Relaxed structures from a DFT study of interstitial H in amorphous Ga-Sn-Zn oxide (Ga:Sn:Zn = 1:2:4)

They can include metastable forms and reference structures, such as a clean host or a free molecule. Learned potentials proposed many of the starting structures, and made any amorphous part.

A periodic cell (Ga10HO95Sn20Zn40, charge +1), relaxed in HSE06:
166
Lattice="12.7073 0 0 0 12.7073 0 0 0 12.7073" pbc="T T T"
O 3.033 4.048 0.03
O 9.439 3.495 0.07
O 7.464 1.463 0.276
O 2.807 12.326 0.266
O 10.714 6.048 0.403
O 9.503 11.516 0.474
Sn 1.217 3.375 0.564
O 5.973 4.081 0.637
Ga 3.162 8.631 0.63
Zn 4.444 2.82 0.694
Sn 8.822 6.485 0.697
O 9.959 8.894 0.657
Sn 8.203 9.94 0.848
O 7.348 7.915 0.931
Zn 0.476 8.085 0.865
O 6.554 10.99 1.147
Zn 10.628 2.297 1.237
Sn 7.811 3.168 1.314
O 1.691 9.67 1.307
Ga 11.123 11.664 1.417
O 0.936 5.111 1.512
O 4.899 1.01 1.596
O 12.473 2.501 1.655
O 3.461 7.253 1.84
O 2.439 2.276 1.87
O 8.225 5.025 1.912
Zn 11.841 5.637 1.973
Sn 3.06 0.304 2.155
O 10.922 0.448 2.429
O 12.202 7.556 2.359
O 11.862 10.39 2.511
Zn 5.236 10.651 2.486
Zn 5.589 4.627 2.574
O 9.34 2.634 2.662
Zn 2.178 5.973 2.738
O 9.29 7.135 2.725
Sn 10.593 8.73 2.692
O 1.067 12.547 2.692
O 8.748 9.819 2.837
O 6.534 2.917 2.889
Ga 1.207 10.645 2.873
O 3.337 11.15 2.887
Zn 7.483 7.859 2.964
Ga 12.6 1.26 3.075
O 3.671 4.609 3.227
Zn 4.714 7.381 3.224
O 7.867 0.248 3.282
Sn 5.947 1.079 3.39
O 6.275 6.218 3.459
O 5.947 9.017 3.452
Zn 9.378 5.224 3.562
Sn 2.769 3.004 3.83
O 11.338 5.122 3.829
Sn 9.512 1.077 3.937
O 3.719 1.253 3.901
Zn 7.861 11.144 4.006
O 5.685 11.885 3.996
O 0.885 2.48 4.25
O 1.439 6.591 4.389
O 1.289 9.866 4.505
Zn 12.258 6.94 4.648
O 11.003 8.509 4.637
O 11.365 1.504 4.663
Zn 11.843 3.522 4.782
Zn 2.287 8.203 4.892
Zn 4.032 11.746 4.974
O 4.197 7.716 5.074
O 8.418 4.926 5.2
Ga 6.803 5.718 5.186
O 5.849 1.788 5.288
O 9.704 11.788 5.291
Sn 5.868 9.051 5.459
O 8.796 1.845 5.635
Zn 10.884 10.12 5.553
O 2.314 12.317 5.596
O 7.542 10.171 5.675
Zn 1.651 1.367 5.916
O 2.813 3.034 5.947
O 5.426 4.891 6.03
O 6.902 7.426 5.991
O 4.559 10.26 6.232
Zn 4.724 3.111 6.285
Zn 4.104 6.236 6.332
Zn 11.329 0.313 6.35
Sn 1.454 10.713 6.372
Zn 9.135 3.697 6.48
O 11.091 3.897 6.601
O 12.219 11.162 6.634
Sn 7.132 1.589 6.753
O 12.37 6.904 6.81
O 2.138 8.868 6.788
Sn 8.601 11.196 7.066
O 0.193 1.299 7.173
O 7.079 12.492 7.439
O 10.128 9.797 7.528
Ga 11.501 5.448 7.558
O 2.713 5.693 7.583
Zn 1.413 7.209 7.566
Zn 2.078 3.873 7.688
Zn 3.886 9.121 7.804
O 5.662 2.441 7.868
Zn 6.727 7.018 7.881
O 10.073 12.479 7.917
O 8.252 2.732 8.009
O 4.816 7.354 8
Zn 11.111 8.086 8.037
Zn 11.996 2.708 8.087
O 10.071 6.45 8.105
O 1.848 11.369 8.164
O 0.138 4.475 8.473
O 7.481 5.31 8.569
O 7.681 10.469 8.707
Sn 11.453 11.004 8.708
Zn 1.377 0.623 8.756
Ga 6.549 3.755 8.845
Zn 9.292 1.285 9.018
O 12.436 9.227 8.993
Zn 6.052 11.495 9.047
O 2.068 2.561 9.095
O 4.505 10.329 9.178
O 4.824 4.538 9.332
O 2.471 7.824 9.265
Sn 3.823 6.277 9.389
O 7.582 7.793 9.38
O 10.839 2.333 9.54
Ga 2.902 11.023 9.627
O 12.491 12.416 9.623
Sn 8.838 6.218 9.777
O 2.858 0.081 10.005
Sn 8.6 9.37 10.037
Zn 3.548 3.29 10.131
Ga 0.637 4.966 10.198
O 0.017 6.674 10.179
O 10.18 10.635 10.306
O 2.452 5.128 10.409
O 10.34 5.066 10.391
O 8.21 0.693 10.47
O 9.856 7.864 10.532
Sn 1.011 8.423 10.491
O 6.812 3.274 10.624
H 1.345 2.204 10.946
O 1.939 10.147 10.938
O 5.673 12.323 10.853
Sn 6.49 1.404 11.226
Sn 10.654 3.333 11.231
Zn 12.072 0.311 11.319
O 4.836 6.501 11.29
O 4.466 2.026 11.496
Zn 11.271 6.873 11.47
Ga 3.127 0.758 11.603
O 12.633 3.92 11.6
Zn 6.171 4.948 11.578
O 7.435 9.68 11.629
O 7.855 6.054 11.651
O 1.443 1.755 11.81
O 12.34 8.638 11.936
Zn 10.976 9.967 11.944
O 10.795 1.429 12.119
Zn 6.038 7.945 12.059
Zn 5.665 10.892 12.114
Zn 9.05 0.404 12.188
Zn 3.086 5.891 12.277
O 2.039 7.564 12.264
O 4.673 9.285 12.634
Zn 1.38 11.032 12.558
O 12.221 11.56 12.624

A periodic cell (Ga10HO95Sn20Zn40, charge +1), relaxed in r2SCAN:
166
Lattice="12.7073 0 0 0 12.7073 0 0 0 12.7073" pbc="T T T"
O 9.405 3.529 0.087
O 2.889 12.284 0.219
O 7.51 1.417 0.296
O 10.708 6.044 0.42
Sn 1.161 3.332 0.483
O 9.537 11.494 0.468
Zn 4.374 2.847 0.592
O 5.921 4.06 0.63
Ga 3.159 8.71 0.588
Sn 8.804 6.486 0.723
O 9.949 8.863 0.651
Zn 0.478 8.088 0.885
Sn 8.195 9.939 0.856
O 7.32 7.917 0.962
Zn 10.617 2.298 1.228
O 6.539 11.002 1.16
Sn 7.796 3.147 1.322
O 1.701 9.679 1.324
Ga 11.162 11.678 1.421
O 4.936 1.008 1.543
O 0.956 5.086 1.497
O 12.447 2.539 1.697
O 3.498 7.194 1.726
O 2.534 2.348 1.766
O 8.163 5.025 1.933
Zn 11.855 5.613 1.966
Sn 3.081 0.316 2.094
O 10.913 0.456 2.428
O 12.211 7.538 2.372
O 11.887 10.389 2.515
Zn 5.231 10.658 2.502
Zn 5.612 4.635 2.569
O 9.345 2.665 2.681
Sn 10.595 8.729 2.7
O 1.078 12.576 2.658
Zn 2.133 5.961 2.763
O 9.277 7.125 2.756
O 6.539 2.932 2.93
O 8.739 9.818 2.853
Ga 1.236 10.673 2.891
O 3.333 11.164 2.9
Zn 7.47 7.863 2.992
Ga 12.593 1.274 3.091
O 3.682 4.662 3.156
Zn 4.677 7.349 3.212
O 7.852 0.25 3.273
Sn 5.921 1.086 3.381
O 5.904 9.004 3.442
Zn 9.377 5.191 3.55
O 6.258 6.224 3.488
Sn 2.767 3.036 3.765
O 11.342 5.132 3.829
Sn 9.503 1.081 3.938
O 3.721 1.264 3.852
Zn 7.859 11.154 4.005
O 5.676 11.888 4.024
O 0.889 2.493 4.228
O 1.433 6.601 4.396
O 1.31 9.89 4.53
O 11.352 1.524 4.664
Zn 12.244 6.932 4.666
O 11.006 8.497 4.654
Zn 11.859 3.521 4.756
Zn 2.269 8.209 4.935
Zn 4.01 11.78 4.975
O 4.172 7.694 5.067
O 8.415 4.923 5.195
Ga 6.804 5.727 5.213
O 5.787 1.797 5.321
O 9.727 11.776 5.293
Sn 5.836 9.065 5.462
Zn 10.926 10.076 5.617
O 8.76 1.821 5.657
O 7.53 10.175 5.659
O 2.333 12.381 5.66
O 2.833 3.149 5.831
O 6.882 7.439 6.02
Zn 1.741 1.464 6.06
O 5.452 4.896 6.11
O 4.508 10.266 6.245
Zn 11.315 0.291 6.317
Zn 4.696 3.14 6.295
Zn 4.114 6.249 6.369
Sn 1.48 10.739 6.405
Zn 9.112 3.673 6.456
O 11.063 3.897 6.569
O 12.228 11.165 6.66
Sn 7.076 1.562 6.767
O 12.382 6.901 6.822
O 2.137 8.864 6.829
O 0.133 1.283 7.131
Sn 8.612 11.182 7.061
Ga 11.479 5.445 7.523
O 7.053 12.468 7.462
Zn 2.014 3.953 7.619
O 2.707 5.714 7.605
Zn 1.397 7.224 7.614
O 10.144 9.797 7.573
Zn 6.71 7.051 7.91
Zn 3.874 9.098 7.853
O 10.062 12.493 7.919
O 5.558 2.403 7.974
O 8.168 2.749 8
Zn 11.931 2.672 8.035
O 10.059 6.455 8.085
O 4.798 7.329 8.056
Zn 11.11 8.084 8.178
O 1.808 11.342 8.236
O 2.356 2.325 8.489
O 0.117 4.434 8.464
O 7.482 5.331 8.557
Zn 1.341 0.599 8.731
O 7.655 10.425 8.674
Sn 11.477 11.064 8.764
Ga 6.612 3.752 8.862
Zn 9.275 1.257 9.013
O 12.449 9.256 9.041
Zn 6.06 11.474 9.05
O 4.502 10.328 9.192
O 2.464 7.762 9.32
Zn 3.964 2.678 9.429
O 4.848 4.478 9.381
O 7.531 7.795 9.448
O 10.737 2.412 9.471
Sn 3.811 6.2 9.452
Ga 2.928 11.072 9.676
O 12.475 12.512 9.689
Sn 8.833 6.23 9.779
O 2.868 0.147 10.002
Sn 8.606 9.39 10.037
Ga 0.482 4.97 10.21
O 12.685 6.705 10.187
O 2.339 4.942 10.307
O 10.16 10.686 10.333
O 10.342 5.101 10.411
O 8.216 0.665 10.465
O 9.907 7.888 10.453
Sn 1.019 8.443 10.531
O 6.874 3.249 10.644
O 5.708 12.276 10.836
O 1.988 10.156 10.988
Sn 10.581 3.326 11.22
H 2.675 4.462 11.177
Sn 6.494 1.362 11.268
O 4.801 6.46 11.349
O 4.452 2.009 11.397
Zn 12.413 0.56 11.451
Zn 11.254 6.932 11.524
Ga 2.951 0.88 11.616
O 12.534 3.963 11.625
Zn 6.145 4.9 11.556
O 7.433 9.67 11.637
O 7.813 6.083 11.66
O 1.315 1.7 11.933
Zn 6.105 7.922 12.012
O 12.326 8.682 11.97
Zn 10.985 10.051 11.965
Zn 9.132 0.362 12.132
O 10.814 1.448 12.103
Zn 5.63 10.9 12.129
O 2.027 7.574 12.285
O 2.964 4.149 12.541
O 4.705 9.259 12.596
Zn 1.382 11.072 12.577
O 12.25 11.622 12.623
Zn 3.278 6.043 12.701

A periodic cell (Ga10HO95Sn20Zn40, charge +1), relaxed in HSE06:
166
Lattice="12.7073 0 0 0 12.7073 0 0 0 12.7073" pbc="T T T"
O 9.379 3.522 0.069
O 2.865 12.307 0.233
O 7.483 1.437 0.287
O 10.687 6.059 0.417
Sn 1.158 3.324 0.482
O 9.533 11.516 0.479
Zn 4.357 2.846 0.589
O 5.913 4.05 0.642
Ga 3.169 8.697 0.588
Sn 8.791 6.46 0.718
O 9.978 8.911 0.656
Sn 8.219 9.945 0.85
O 7.353 7.919 0.938
Zn 0.485 8.128 0.884
Zn 10.61 2.295 1.214
O 6.556 10.977 1.153
Sn 7.786 3.149 1.32
O 1.726 9.684 1.339
Ga 11.155 11.681 1.437
O 0.952 5.065 1.499
O 4.939 0.991 1.565
O 12.445 2.5 1.647
O 3.506 7.184 1.722
O 2.54 2.336 1.752
O 8.166 5.017 1.928
Zn 11.86 5.627 1.955
Sn 3.086 0.32 2.105
O 12.203 7.549 2.347
O 10.916 0.458 2.444
O 11.894 10.392 2.517
Zn 5.261 10.678 2.518
Zn 5.591 4.61 2.596
O 9.335 2.655 2.653
O 9.278 7.135 2.729
Sn 10.6 8.731 2.683
O 1.09 12.591 2.687
Zn 2.134 5.937 2.771
O 8.755 9.815 2.84
O 6.542 2.914 2.92
Ga 1.242 10.692 2.898
O 3.344 11.178 2.899
Zn 7.471 7.869 2.962
Ga 12.598 1.293 3.093
O 3.659 4.619 3.167
Zn 4.683 7.35 3.213
O 7.866 0.254 3.304
Sn 5.928 1.077 3.381
O 5.914 9.002 3.442
O 6.259 6.22 3.479
Zn 9.376 5.233 3.557
Sn 2.733 3.005 3.775
O 11.334 5.151 3.822
Sn 9.508 1.112 3.929
O 3.714 1.265 3.851
Zn 7.945 11.153 4.032
O 5.683 11.9 4.03
O 0.843 2.589 4.152
O 1.433 6.647 4.377
O 1.336 9.937 4.546
O 11.01 8.506 4.63
O 11.346 1.522 4.667
Zn 12.241 6.936 4.651
Zn 11.88 3.547 4.76
Zn 2.282 8.239 4.935
Zn 4.023 11.765 4.982
O 4.182 7.704 5.064
O 8.416 4.942 5.195
Ga 6.81 5.747 5.205
O 5.806 1.797 5.308
O 9.713 11.748 5.307
Sn 5.859 9.064 5.448
O 8.757 1.828 5.644
Zn 10.919 10.078 5.609
O 7.537 10.171 5.672
O 2.848 3.156 5.815
O 2.392 12.381 5.752
O 6.874 7.444 6.03
O 5.464 4.915 6.098
O 4.544 10.244 6.243
Zn 11.35 0.291 6.314
Zn 4.724 3.16 6.255
Zn 1.956 1.448 6.363
Zn 9.112 3.676 6.444
Zn 4.122 6.261 6.37
Sn 1.48 10.752 6.425
O 11.065 3.907 6.57
O 12.232 11.155 6.666
Sn 7.083 1.554 6.752
O 12.377 6.898 6.835
O 2.142 8.886 6.834
Sn 8.62 11.177 7.068
O 0.145 1.281 7.159
Ga 11.48 5.444 7.533
O 7.081 12.474 7.456
Zn 2.004 3.975 7.626
O 2.7 5.728 7.593
Zn 1.397 7.244 7.613
O 10.148 9.794 7.57
Zn 3.895 9.103 7.844
O 5.562 2.385 7.945
Zn 6.697 7.043 7.923
O 10.067 12.477 7.918
Zn 11.912 2.672 8.03
O 8.148 2.752 7.977
O 10.061 6.444 8.105
O 4.787 7.324 8.073
Zn 11.106 8.08 8.161
O 1.763 11.318 8.268
O 2.391 2.26 8.356
O 0.116 4.428 8.474
O 7.468 5.332 8.593
O 7.674 10.433 8.683
Zn 1.266 0.552 8.791
Ga 6.593 3.748 8.844
Sn 11.464 11.043 8.761
Zn 9.271 1.247 9.014
O 12.442 9.248 9.049
Zn 6.068 11.475 9.052
O 4.487 10.355 9.176
O 4.803 4.456 9.293
O 2.451 7.734 9.335
Zn 3.98 2.625 9.369
Sn 3.796 6.179 9.438
O 7.54 7.8 9.446
O 10.711 2.431 9.47
Ga 2.917 11.074 9.681
O 12.418 12.483 9.724
Sn 8.828 6.232 9.784
O 2.834 0.15 10.01
Sn 8.605 9.385 10.04
Ga 0.468 4.968 10.221
O 12.69 6.701 10.215
O 2.327 4.901 10.28
O 10.158 10.659 10.322
O 10.315 5.099 10.422
O 8.196 0.687 10.468
O 9.883 7.882 10.464
Sn 1.02 8.439 10.531
O 6.812 3.239 10.625
O 5.713 12.28 10.84
O 1.989 10.147 10.989
Sn 10.57 3.333 11.218
H 2.658 4.446 11.154
Sn 6.478 1.364 11.268
O 4.79 6.424 11.321
O 4.439 1.994 11.388
Zn 12.393 0.561 11.485
Zn 11.245 6.957 11.528
Ga 2.934 0.885 11.624
O 12.517 3.955 11.624
Zn 6.148 4.888 11.571
O 7.454 9.678 11.638
O 7.801 6.083 11.662
O 1.304 1.717 11.91
Zn 6.109 7.91 12.004
O 12.337 8.694 11.96
Zn 11.001 10.073 11.962
Zn 9.107 0.376 12.137
O 10.788 1.459 12.089
Zn 5.655 10.884 12.125
O 2.03 7.581 12.286
O 2.938 4.145 12.528
O 4.708 9.239 12.575
Zn 1.387 11.06 12.585
O 12.253 11.626 12.648
Zn 3.264 6.037 12.686

A periodic cell (Ga10HO95Sn20Zn40, charge +1), relaxed in r2SCAN:
166
Lattice="12.7073 0 0 0 12.7073 0 0 0 12.7073" pbc="T T T"
O 9.415 3.511 0.078
O 7.494 1.42 0.305
O 2.923 12.204 0.275
O 10.725 6.025 0.407
O 9.541 11.48 0.438
Sn 1.189 3.27 0.478
Ga 3.185 8.609 0.589
O 9.931 8.829 0.637
Zn 4.427 2.79 0.712
O 5.946 4.059 0.658
Sn 8.831 6.511 0.732
Sn 8.185 9.929 0.839
Zn 0.475 8.104 0.878
O 7.315 7.914 0.965
O 6.518 10.979 1.133
Zn 10.628 2.293 1.234
Sn 7.819 3.145 1.337
O 1.728 9.642 1.317
O 1.016 5.08 1.41
Ga 11.166 11.67 1.4
O 4.943 0.97 1.591
O 12.455 2.552 1.722
O 2.52 2.311 1.833
O 3.491 7.195 1.771
O 8.206 5.024 1.928
Zn 11.909 5.589 1.932
Sn 3.082 0.291 2.138
O 10.936 0.436 2.43
O 12.211 7.522 2.359
O 11.891 10.37 2.479
Zn 5.227 10.647 2.489
Zn 5.615 4.641 2.577
O 9.362 2.633 2.688
Zn 2.182 5.96 2.705
Sn 10.599 8.728 2.686
O 1.081 12.553 2.666
O 9.288 7.127 2.765
O 8.75 9.828 2.83
O 6.545 2.926 2.929
Ga 1.244 10.643 2.871
O 3.337 11.136 2.933
Zn 7.483 7.864 2.989
Ga 12.609 1.259 3.088
O 7.876 0.237 3.25
O 3.696 4.636 3.201
Zn 4.702 7.379 3.193
Sn 5.961 1.062 3.38
O 5.939 9.015 3.445
Zn 9.399 5.192 3.548
O 6.274 6.232 3.474
Sn 2.787 3.018 3.808
O 11.366 5.117 3.794
Sn 9.535 1.032 3.94
O 3.731 1.245 3.896
Zn 7.84 11.138 3.986
O 5.704 11.861 4.012
O 0.908 2.475 4.254
O 1.449 6.577 4.358
O 1.265 9.868 4.51
Zn 12.263 6.945 4.619
O 11.015 8.516 4.638
O 11.385 1.506 4.673
Zn 11.877 3.523 4.749
Zn 2.265 8.207 4.874
O 4.179 7.729 5.046
Zn 4.035 11.763 4.972
O 8.422 4.927 5.195
Ga 6.807 5.732 5.198
O 5.838 1.753 5.297
O 9.713 11.805 5.255
Sn 5.855 9.063 5.462
O 8.804 1.854 5.626
Zn 10.923 10.12 5.566
O 2.328 12.344 5.6
O 7.552 10.165 5.654
O 2.842 3.07 5.93
Zn 1.695 1.397 5.952
O 5.41 4.92 6.04
O 6.893 7.431 6.021
Zn 4.756 3.122 6.193
O 4.548 10.284 6.249
Zn 4.07 6.262 6.303
Zn 11.372 0.348 6.351
Zn 9.179 3.683 6.425
Sn 1.462 10.735 6.381
O 11.11 3.907 6.561
O 12.22 11.203 6.624
Sn 7.152 1.587 6.741
O 12.352 6.938 6.783
O 2.14 8.869 6.768
Sn 8.615 11.198 7.043
O 0.217 1.33 7.178
O 7.076 12.497 7.445
Ga 11.477 5.473 7.515
O 10.144 9.824 7.531
O 2.693 5.722 7.566
Zn 1.375 7.241 7.552
Zn 2.048 3.909 7.669
O 5.719 2.555 7.843
Zn 3.861 9.138 7.806
Zn 6.697 7.038 7.905
O 10.088 12.51 7.893
O 8.322 2.722 8.019
O 4.787 7.353 8.005
Zn 12.012 2.727 8.086
O 10.036 6.466 8.068
Zn 11.087 8.11 8.092
O 1.802 11.377 8.196
H 4.509 3.972 8.486
O 0.113 4.514 8.457
O 7.426 5.325 8.634
O 7.657 10.451 8.663
Sn 11.489 11.082 8.741
Zn 1.381 0.713 8.825
Ga 6.825 3.636 8.881
Zn 9.353 1.232 9.05
O 2.157 2.593 9.01
O 12.426 9.27 8.993
Zn 6.046 11.48 9.033
O 2.424 7.883 9.238
O 4.493 10.328 9.178
O 4.668 4.448 9.314
Sn 3.743 6.328 9.399
O 7.544 7.806 9.41
O 10.823 2.379 9.506
Ga 2.897 11.05 9.638
O 12.484 12.519 9.677
Sn 8.839 6.249 9.779
O 2.865 0.106 10.022
Sn 8.604 9.403 10.019
Ga 0.522 5.019 10.2
O 12.637 6.739 10.167
O 10.159 10.699 10.303
O 10.319 5.08 10.394
O 2.338 5.229 10.395
O 8.208 0.73 10.474
Zn 3.23 3.317 10.463
O 9.893 7.901 10.466
Sn 0.973 8.467 10.495
O 6.78 3.27 10.675
O 5.716 12.257 10.833
O 1.951 10.16 10.96
Sn 10.628 3.329 11.23
O 4.82 6.412 11.232
Sn 6.453 1.356 11.284
Zn 12.415 0.537 11.446
Zn 11.248 6.95 11.529
O 4.448 1.947 11.567
O 12.585 3.952 11.599
Zn 6.19 4.938 11.634
O 7.432 9.659 11.62
Ga 2.991 0.768 11.657
O 7.819 6.121 11.67
Zn 10.967 10.065 11.945
O 1.341 1.61 11.981
Zn 6.112 7.883 11.99
O 12.314 8.703 11.969
Zn 9.114 0.389 12.148
O 10.83 1.437 12.122
Zn 5.609 10.85 12.096
Zn 2.987 5.865 12.309
O 2.007 7.562 12.25
O 3.018 3.95 12.502
O 4.698 9.196 12.538
Zn 1.393 11.031 12.586
O 12.262 11.606 12.615

A periodic cell (Ga10HO95Sn20Zn40, charge +1), relaxed in HSE06:
166
Lattice="12.7073 0 0 0 12.7073 0 0 0 12.7073" pbc="T T T"
O 9.4 3.503 0.071
O 7.472 1.431 0.295
O 2.898 12.226 0.292
O 10.695 6.04 0.404
Sn 1.185 3.262 0.482
O 9.534 11.506 0.45
Ga 3.19 8.599 0.592
O 9.969 8.893 0.642
Zn 4.423 2.784 0.707
O 5.946 4.052 0.655
Sn 8.803 6.464 0.724
Sn 8.21 9.936 0.831
O 7.352 7.913 0.939
Zn 0.483 8.142 0.878
O 6.538 10.954 1.133
Zn 10.631 2.291 1.231
Sn 7.809 3.135 1.333
O 1.746 9.653 1.325
O 1.013 5.058 1.417
Ga 11.162 11.667 1.404
O 4.939 0.958 1.615
O 12.459 2.539 1.719
O 2.518 2.303 1.833
O 3.489 7.212 1.797
O 8.202 5.004 1.933
Zn 11.91 5.599 1.918
Sn 3.083 0.293 2.149
O 12.204 7.527 2.334
O 10.941 0.426 2.442
O 11.896 10.37 2.476
Zn 5.247 10.662 2.5
Zn 5.619 4.634 2.584
O 9.345 2.602 2.659
Zn 2.185 5.953 2.707
O 9.291 7.131 2.729
Sn 10.603 8.727 2.662
O 1.089 12.559 2.687
O 8.752 9.814 2.821
O 6.538 2.909 2.916
Ga 1.251 10.654 2.876
O 3.345 11.148 2.932
Zn 7.493 7.885 2.963
Ga 12.607 1.257 3.088
O 3.687 4.61 3.2
Zn 4.713 7.386 3.208
O 7.875 0.236 3.272
Sn 5.963 1.056 3.385
O 6.284 6.239 3.465
O 5.949 9.02 3.455
Zn 9.399 5.234 3.556
Sn 2.78 3.004 3.803
O 11.362 5.119 3.784
Sn 9.535 1.037 3.929
O 3.724 1.25 3.896
Zn 7.875 11.132 3.996
O 5.705 11.87 4.02
O 0.908 2.477 4.249
O 1.448 6.606 4.347
O 1.28 9.893 4.516
Zn 12.261 6.948 4.604
O 11.014 8.525 4.608
O 11.374 1.51 4.664
Zn 11.884 3.531 4.75
Zn 2.276 8.225 4.873
Zn 4.039 11.751 4.981
O 4.189 7.74 5.056
O 8.424 4.95 5.197
Ga 6.811 5.752 5.191
O 5.844 1.751 5.294
O 9.703 11.804 5.26
Sn 5.872 9.064 5.459
Zn 10.915 10.126 5.549
O 8.789 1.865 5.597
O 2.342 12.339 5.632
O 7.558 10.166 5.666
O 2.85 3.069 5.915
Zn 1.7 1.398 5.957
O 5.413 4.933 6.014
O 6.881 7.437 6.035
Zn 4.768 3.137 6.175
Zn 11.379 0.342 6.348
Zn 4.08 6.269 6.311
O 4.574 10.268 6.251
Zn 9.195 3.677 6.392
Sn 1.46 10.741 6.388
O 11.117 3.92 6.562
O 12.225 11.194 6.624
Sn 7.158 1.585 6.724
O 12.343 6.934 6.787
O 2.138 8.884 6.771
Sn 8.621 11.197 7.047
O 0.209 1.337 7.171
O 7.101 12.508 7.438
Ga 11.473 5.476 7.528
Zn 1.374 7.246 7.544
O 10.148 9.829 7.514
O 2.688 5.724 7.561
Zn 2.062 3.909 7.674
O 5.755 2.596 7.824
Zn 3.868 9.131 7.803
Zn 6.685 7.023 7.922
O 10.091 12.492 7.889
O 8.348 2.698 7.993
O 4.778 7.338 8.03
Zn 12.019 2.733 8.104
O 10.044 6.472 8.095
Zn 11.09 8.116 8.053
O 1.797 11.373 8.198
H 4.604 3.933 8.524
O 0.098 4.525 8.474
O 7.434 5.319 8.666
O 7.675 10.461 8.669
Sn 11.486 11.07 8.732
Zn 1.368 0.696 8.828
Ga 6.907 3.608 8.876
O 2.134 2.579 9.001
O 12.421 9.268 8.995
Zn 6.047 11.47 9.035
Zn 9.368 1.21 9.06
O 2.407 7.862 9.243
O 4.48 10.336 9.168
O 4.62 4.437 9.347
Sn 3.718 6.31 9.395
O 7.561 7.811 9.4
O 10.82 2.381 9.521
Ga 2.888 11.049 9.639
O 12.462 12.503 9.672
Sn 8.841 6.258 9.793
O 2.846 0.096 10.041
Sn 8.601 9.402 10.023
Ga 0.495 5.027 10.216
O 12.626 6.746 10.199
O 10.162 10.674 10.281
O 10.286 5.062 10.393
O 2.31 5.232 10.392
O 8.199 0.742 10.478
Zn 3.205 3.311 10.453
O 9.856 7.9 10.508
Sn 0.97 8.463 10.492
O 6.76 3.243 10.656
O 5.728 12.254 10.834
O 1.947 10.149 10.954
Sn 10.621 3.332 11.236
O 4.794 6.403 11.222
Sn 6.443 1.347 11.282
Zn 12.401 0.538 11.442
O 4.447 1.927 11.577
O 12.567 3.951 11.61
Zn 6.165 4.917 11.609
Zn 11.238 6.998 11.553
O 7.452 9.671 11.621
Ga 2.976 0.772 11.667
O 7.799 6.106 11.668
Zn 10.982 10.089 11.936
O 1.33 1.622 11.975
Zn 6.102 7.872 11.996
O 12.329 8.724 11.961
O 10.82 1.448 12.12
Zn 5.636 10.838 12.099
Zn 9.1 0.409 12.157
Zn 2.972 5.856 12.283
O 2.01 7.567 12.257
O 2.996 3.937 12.492
O 4.7 9.188 12.541
Zn 1.396 11.023 12.583
O 12.262 11.614 12.622
